Simulation summary

Crystal	System	Functional	Remark	Result
(2,4-dimethylpentadienyl)(ethylcyclopentadienyl)ruthenium adsorbed on bare RuO2(110)	coverage 0.85 per nm², intact	r²SCAN+rVV10	partly dissociated, with a bond stretched by over 18%; the slab's magnetism is unchecked; the slab's magnetism is probably much exaggerated	adsorbate net charge from Bader analysis 1.29 e
WF$_{6}$ on β-Si$_{3}$N$_{4}$(10$\bar{1}$0) with surface coverages of 4.5 NH$_{2}$/nm² and 4.5 NH/nm²	molecular adsorption, coverage 0.76 nm⁻²	r²SCAN+rVV10	a bond of the surface opens	adsorbate net charge from Bader analysis -0.56 e; adsorbate-induced shift of the vacuum level 1.26 eV
CoCl on the Al/Co-terminated (110) surface of CoAl at an initial CH$_{3}$CH(CH$_{2}$)CH$_{3}$ coverage of 3.3 nm⁻²	lateral cell area: 0.91 nm²	rev-vdW-DF2	-	q$_{ads}$ (Bader) -0.53 e; ΔWF on adsorption 0.71 eV; maximum harmonic vibrational wavenumber of the adsorbate 394 cm^-1
CH$_{2}$CCH$_{2}$ on SiCl-precovered (8.6 nm⁻²) Ni-terminated δ-Ni$_{2}$Si(100), b<a<c	lateral cell area: 1.05 nm²	rev-vdW-DF2	the layer has a lower arrangement that the search missed	q$_{ads}$ (Bader) 0.01 e; ΔWF on adsorption -0.01 eV; maximum harmonic vibrational wavenumber of the adsorbate 3102 cm^-1
Rh(100) with adsorbed CF$_{3}$C(O)CCO	-	rev-vdW-DF2	-	q$_{ads}$ (Bader) -0.92 e; adsorption-induced work function shift Δφ for a surface area of 1.16 nm² per adsorbate 0.56 eV; maximum harmonic vibrational wavenumber of the adsorbate 1619 cm^-1
CH3CHC adsorbed on Al-terminated Ni2Al3(10-11)	-	rev-vdW-DF2	-	q$_{ads}$ (Bader) -2.63 e; adsorption-induced work function shift Δφ for a surface area of 1.21 nm² per adsorbate 0.05 eV; maximum harmonic vibrational wavenumber of the adsorbate 2984 cm^-1
CF2 adsorbed on GaN(0001), with three F for every four top Ga atoms	coverage 0.95 per nm², intact	r²SCAN+rVV10	the slab has an unscreened polarization field; a bond of the surface opens	adsorbate net charge from Bader analysis -0.30 e; adsorbate-induced shift of the vacuum level -0.44 eV
SF6 adsorbed on fluorinated rutile SnO2(110), with 4.7 terminal F and 4.7 bridging F per nm²	coverage 0.78 per nm², intact	r²SCAN+rVV10	-	adsorbate net charge from Bader analysis 0.00 e; adsorbate-induced shift of the vacuum level -0.16 eV
Sc(cyclo[CCHCHCHCH])CpCl adsorbed on Sc/Si-terminated ScSi(010) (axes c < a < b)	-	rev-vdW-DF2	-	q$_{ads}$ (Bader) -1.22 e; adsorption-induced work function shift Δφ for a surface area of 1.6 nm² per adsorbate 0.12 eV; maximum harmonic vibrational wavenumber of the adsorbate 3160 cm^-1
HNMe2 adsorbed on α-cristobalite SiO2(101) with 4.9 Cl per nm²	molecular adsorption, coverage 0.61 nm⁻²	r²SCAN+rVV10	-	adsorbate net charge from Bader analysis 0.00 e; adsorbate-induced shift of the vacuum level -0.12 eV
CH$_{3}$/RhSi(011) (MnP-type, b < a < c setting, Si-terminated) with 10.1 F/nm² preadsorbed	lateral cell area: 1.58 nm²	rev-vdW-DF2	the surface itself rearranges; the layer rearranges into a higher form than its reference, and a lower one may exist; an adsorbed state may be short-lived; the layer has a lower arrangement that the search missed; may include a further rebuilding of the surface	q$_{ads}$ (Bader) -0.55 e; ΔWF on adsorption -0.22 eV; maximum harmonic vibrational wavenumber of the adsorbate 3035 cm^-1
O* on Mo(321) with 6.3 pre-adsorbed I* per nm²	lateral cell area: 1.11 nm²	rev-vdW-DF2	-	q$_{ads}$ (Bader) -1.08 e; ΔWF on adsorption -0.09 eV; maximum harmonic vibrational wavenumber of the adsorbate 528 cm^-1
SiH3N(CH3)2 adsorbed on Si-terminated C54-TiSi2(111) precovered with 10.3 Cl per nm²	1.36 nm² cell	rev-vdW-DF2	the surface itself rearranges; the layer rearranges into a lower form than its reference; it may split as it lands; the layer has a lower arrangement that the search missed; may include a further rebuilding of the surface	q$_{ads}$ (Bader) 0.15 e; ΔWF on adsorption -0.59 eV; maximum harmonic vibrational wavenumber of the adsorbate 3023 cm^-1
CH$_{3}$CH(CH$_{3}$)OH(ads) on Ru(0001) at a preadsorbed p-cymene coverage of 0.6 nm⁻²	1.59 nm² cell, cymene: p-cymene	rev-vdW-DF2	-	q$_{ads}$ (Bader) -0.01 e; ΔWF on adsorption -0.37 eV; maximum harmonic vibrational wavenumber of the adsorbate 3417 cm^-1
DMA/TiC(100), bare surface	molecular adsorption, coverage 0.82 nm⁻²	r²SCAN+rVV10	-	adsorbate net charge from Bader analysis 0.01 e; adsorbate-induced work-function shift, Δφ -0.67 eV
MoCl$_{5}$ adsorbed on the Si-terminated Mo$_{3}$Si(110) surface pre-covered by 7.4 Cl nm⁻²	lateral cell area: 1.35 nm²	rev-vdW-DF2	the layer rearranges into a higher form than its reference, and a lower one may exist	q$_{ads}$ (Bader) -0.52 e; ΔWF on adsorption 0.23 eV; maximum harmonic vibrational wavenumber of the adsorbate 419 cm^-1
TiI4 adsorbed on Al-terminated γ-TiAl(110) precovered with 17.5 Al per nm²	lateral cell area: 1.37 nm²	rev-vdW-DF2	an adsorbed state may be short-lived; it may split as it lands	q$_{ads}$ (Bader) -1.58 e; ΔWF on adsorption -0.07 eV; maximum harmonic vibrational wavenumber of the adsorbate 176 cm^-1
O* on Al/Rh-terminated RhAl(110) with 6.9 Al(CH$_{3}$)* per nm²	lateral cell area: 1.01 nm²	rev-vdW-DF2	an adsorbed state may be short-lived	q$_{ads}$ (Bader) -1.28 e; ΔWF on adsorption 0.01 eV; maximum harmonic vibrational wavenumber of the adsorbate 570 cm^-1
SiH$_{2}$I$_{2}$ adsorbed on Si-terminated IrSi(011) (b < a < c) precovered with 8.3 I nm⁻²	lateral cell area: 1.57 nm²	rev-vdW-DF2	-	q$_{ads}$ (Bader) 0.02 e; ΔWF on adsorption -0.17 eV; maximum harmonic vibrational wavenumber of the adsorbate 2195 cm^-1
atomic H adsorbed on Ir(211) precovered with 9.1 CO per nm²	1.09 nm² cell	rev-vdW-DF2	-	q$_{ads}$ (Bader) -0.10 e; ΔWF on adsorption -0.02 eV; maximum harmonic vibrational wavenumber of the adsorbate 1406 cm^-1
ZrCl4 adsorbed on Ge(111), with one H on each top Ge atom	coverage 0.80 per nm², intact	r²SCAN+rVV10	-	adsorbate net charge from Bader analysis -0.06 e; adsorbate-induced shift of the vacuum level 0.45 eV
MoO$_{2}$Cl$_{2}$ adsorbed on bare tetragonal SrTiO$_{3}$(001) with SrO termination	molecular adsorption, coverage 0.83 nm⁻²	r²SCAN+rVV10	the real surface's reconstruction is left out	adsorbate net charge from Bader analysis -0.65 e; adsorbate-induced shift of the vacuum level 1.99 eV
RuCp2 adsorbed on bare monoclinic ZrO2(001)	coverage 0.93 per nm², intact	r²SCAN+rVV10	the surface is metastable, as it has a lower form; a bond of the surface opens	adsorbate net charge from Bader analysis 0.09 e; adsorbate-induced shift of the vacuum level -1.32 eV
HI on Si-terminated tetragonal WSi$_{2}$(112) with 14.5 preadsorbed F atoms per nm²	lateral cell area: 1.24 nm²	rev-vdW-DF2	the surface itself rearranges; the layer rearranges into a lower form than its reference; the layer has a lower arrangement that the search missed; may include a further rebuilding of the surface	q$_{ads}$ (Bader) 0.05 e; ΔWF on adsorption -0.03 eV; maximum harmonic vibrational wavenumber of the adsorbate 2229 cm^-1